| compound | symmetry | system | theory | net moment [μB per atom] |
|---|---|---|---|---|
| intermetallic MnAl2(010) | Fddd | 5.9-Å-thick slab | r2SCAN | 1.00 |
| HoRu2Si2 (holmium ruthenium silicide) | I4/mmm | - | PBEsol | 0.75 |
| BaMnPtO6 (barium manganese platinum oxide) | P312 | (11-20) slab, 10.2-Å-thick slab | HISS | 0.11 |
| NpSb2 (neptunium antimonide) | Cmce | (110) slab, 4.3-Å-thick slab | PBEsol | 1.33 |
| PrCu2Ge2 (praseodymium copper germanide) | I4/mmm | (100) slab, 4.1-Å-thick slab | PBEsol+U | 0.42 |
| Cr4AgZnTe4Se4 | Imm2 | - | r2SCAN+rVV10 | 0.82 |
| Sn2NiF6 | P-3 | (10-10) surface, 20.3 Å film | HSE06 | 0.22 |
| ScCo4Sb2 (scandium cobalt antimonide) | P42/mnm | (100) slab, 3.6-Å-thick slab | PBEsol | 0.89 |